Simulation summary

La8Sb2Te4SeS (C2/m) by r2SCAN meta-GGA -> mean density of states in a window of roughly ±0.4 eV centred on EF 0.529 states/eV per atom, modulus of rigidity (Hill average) 31.56 GPa, Hill-averaged Young's modulus 80.62 GPa, Poisson's ratio (Hill) 0.277, polycrystalline longitudinal elastic wave velocity vl 4.042 km s⁻¹, S-wave velocity of the polycrystalline material 2.244 km s⁻¹
cubic Ca2Pt (Fm-3m, #225) by PBEsol+SOC -> mean density of states in a window of roughly ±0.2 eV centred on EF 0.243 states/eV per atom
orthorhombic MnInSi (Pnma, #62) by HSE06 hybrid DFT -> D_calc 7.527 g/cm3, mean nearest-neighbour (NN) spacing 2.473 angstrom, unit-cell parameter a 6.623 angstrom, lattice parameter b 3.238 angstrom, c 8.141 angstrom, mean distance between the indium site and the 14 closest atoms 2.893 angstrom
rhombohedral Mg4ZnS5 (R3m, #160), +0.75% uniaxial strain along [11-20] by AK13 -> calculated minimum direct energy gap 4.113 eV
monoclinic Pd4In3Sn2 (C2/m, #12) by PET-OMat-S (machine-learned potential) (remark: without LO-TO splitting) -> ω_max(Γ) 193 cm-1
trigonal Fe3Co4Mn3 (P3m1, #156), on the lattice of Fe3Co4Pd3 by HSE06 hybrid DFT -> net magnetic moment μ 2.9 μB/atom
cubic SrPd5 (F-43m, #216) by DFT (PBEsol) -> B0 129 GPa
monoclinic Mg2CdHg3O6 (C2/m, #12) by evGW0@PBEsol -> calculated minimum direct energy gap 3.247 eV